Simulation summary

With r2SCAN meta-GGA, we obtain for Sc2FeRu2Rh3B2 in Pbam a quadrupole coupling size (B) of 0.371 MHz and a highest NQR line (B) of 0.186 MHz.

Calculations on osarsite (OsAsS) in P21/c, no. 14 with r2SCAN meta-GGA yield a quadrupole coupling size (S) of 6.07 MHz and a highest NQR line (S) of 3.09 MHz.

Calculations on RbCaAlTe3 in Cmcm, no. 63 with r2SCAN+rVV10 yield a quadrupole coupling size (Ca) of 1.36 MHz, a highest NQR line (Ca) of 0.288 MHz, a field gradient Vzz (Al) of -2.45 ×10²¹ V/m², a field gradient's asymmetry (Al) of 0.49, a quadrupole coupling size (Al) of 8.69 MHz and a highest NQR line (Al) of 2.50 MHz.

Calculations on C12H12CaN2O8 in P21/c, no. 14 with r2SCAN+rVV10 yield a quadrupole coupling size (N) of 2.07 MHz and a highest NQR line (N) of 1.60 MHz.

With r2SCAN+rVV10, we obtain for Ba2BiFeS5 in Pnma, no. 62 a quadrupole coupling size (Bi) of 433 MHz, a highest NQR line (Bi) of 72.0 MHz, a field gradient Vzz (Fe) of -3.35 ×10²¹ V/m² and a field gradient's asymmetry (Fe) of 0.82.

With r2SCAN meta-GGA, we obtain for BaPdAg2Ga4 in R-3m, no. 166 a quadrupole coupling size (Pd) of 28.9 MHz, a highest NQR line (Pd) of 8.66 MHz, a field gradient Vzz (Ag) of 0.95 ×10²¹ V/m² and a field gradient's asymmetry (Ag) of 0.00.

Calculations on copper indium sulfide in R3m, no. 160 with r2SCAN meta-GGA yield a quadrupole coupling size (In) of 217 MHz and a highest NQR line (In) of 36.2 MHz.

With r2SCAN meta-GGA, we obtain for Hf2Au6Ga in C2/m, no. 12 a quadrupole coupling size (Ga) of 9.08 MHz and a highest NQR line (Ga) of 4.61 MHz.